First-principles data

crystal & space group & theory & remark & result \\
\hline
tetragonal Lu$_2$SnO$_2$ & I4/mmm & r2SCAN+rVV10 & - & optical transmission window width above the lowest-energy plasmon 0.33 eV; photon-energy span of the hyperbolic band 2.00 eV; CIELAB chroma 43; lightness index L* 72; redness (a*) 21; b* color value (+ yellow, − blue) 38 \\
Rb4Au3 & I-43d & r2SCAN, for the best-conducting or the mean polarisation & above a zero of ε1 at 0.77 eV that is too damped to count & lowest plasmon excitation energy (polarization-averaged or polarized along the best-conducting direction) 1.31 eV \\
CaAs2O6 & P-31m & DFT-r2SCAN & - & cell volume per atom 11.5 A^3/atom \\
monoclinic LaBiNb$_2$O$_8$ & P2 & G₀W₀@r2SCAN (with r2SCAN's spin-orbit coupling added) & - & calculated spin-orbit-corrected G0W0 minimum direct gap 3.95 eV; calculated E$_g$,dir − E$_g$ (G0W0+SOC) 0.10 eV \\